Formula  Symmetry  Functional  Theoretical lowest direct G₀W₀ quasiparticle gap including SOC [eV]  Theoretical minimum direct gap minus fundamental gap from G0W0 with spin-orbit coupling [eV]
Mg3Te2I2  P-3m1  G0W0 from r²SCAN (with r²SCAN's spin-orbit coupling added)  3.65  0.72